Compound  Method  Remark  Formation energy (against CH4(g) and H2(g)) [eV]
cyclo[CH2CH2CHCHCH2CHCHCH]/η2-CuAl(001), Al/Cu termination, axes b < c < a  RPBE//rev-vdW-DF2  the same calculation in rev-vdW-DF2 missed its lab check  9.72